Simulation summary

Q: What does r2SCAN meta-GGA give for interstitial Be in V3B2 (P4/mbm)?
A: The ΔM$_{tot}$ of the cell on adding one Be atom is 0.00 Bohr magnetons.